DFT results

Task: estimate the DFT (r2SCAN) result for B6Nb5 (Cmmm).
Answer: average phonon frequency of the Nb atoms 232 1/cm and average phonon frequency of the B atoms 574 1/cm

Q: What does r2SCAN+rVV10 give for GeMg2Se4 (I-42m)?
A: The average phonon frequency of the Mg atoms is 246 1/cm, the average phonon frequency of the Ge atoms is 206 1/cm and the average phonon frequency of the Se atoms is 138 1/cm.